Calculated properties

Formula; Space group; Case; Functional; Remark; Result
pyrochlore cadmium pyrotantalate; -; +4.5% (110) biaxial strain; GGA-PBEsol; doubtful; orientationally averaged effective hole mass (harmonic average) 1.095 m0
InAlO3; Cm; -; r²SCAN; -; volume per atom 11.4 A^3/atom